We ran HSE06 ΔSCF on r2SCAN+rVV10 geometries on an N atom (in C4H12NSi; bonded to 2 C and Si, and to Hf of the surface) of the adsorbed product of the step SiH2(NEt2)2 → SiH2(NEt2)* + NEt2* on clean monoclinic HfO2(-111) surface (surface coverage 0.76 nm⁻²) (remark: not checked against measurements; the product may have lower forms) and found that its N 1s core-level shift (CLS) vs. N bonded to 2 C and Si in gas-phase BDEAS is 0.86 eV.
When the band of the bend of CH bonded to two C and Hf (the highest in wavenumber of 4 such; 2 modes per cell) at the reacting site after the step O-H* + Hf(MeCp)2Me(OMe) → O-Hf(MeCp)2Me* + MeOH on Q³ α-cristobalite SiO2(101) surface (4.9 SiOH nm⁻²) (computational cell 1.6 nm² in area) is calculated with r2SCAN+rVV10 (remark: such values missed their lab check in r2SCAN+rVV10; the product may have lower forms), the lower end of the band's harmonic frequency range is 1255 cm-1 and the max. harmonic freq. in the band is 1259 cm-1.